Computed values

With r2SCAN, we obtain for InNi14Ta (P4/mmm, No. 123) a net spin moment (with spin-orbit coupling) of 6.65 μB per formula unit.
Calculations on Ba4PtSn (C2/c, No. 15) with r2SCAN yield a net spin moment (with spin-orbit coupling) of 0.37 μB per formula unit.
With r²SCAN+U, we obtain for BaCs2O12Pu3 (P-1, No. 2) a net spin moment (with spin-orbit coupling) of 1.91 μB per formula unit.
With r2SCAN, we obtain for K2O12ScTe3 (R-3m, No. 166) a net spin moment (with spin-orbit coupling) of 1.00 μB per formula unit.
Calculations on RuTe12V5 (C2/m, No. 12) with r²SCAN+rVV10 yield a net spin moment (with spin-orbit coupling) of 7.39 μB per formula unit.
Calculations on Na7O24Si4U5 (P-1, No. 2) with r²SCAN+U yield a net spin moment (with spin-orbit coupling) of 0.94 μB per formula unit.
With r2SCAN, we obtain for Ba2LaO6Te (C2/m, No. 12) a net spin moment (with spin-orbit coupling) of 0.70 μB per formula unit.
Calculations on Al4Ni15W (P4/mmm, No. 123) with r2SCAN yield a net spin moment (with spin-orbit coupling) of 2.13 μB per formula unit.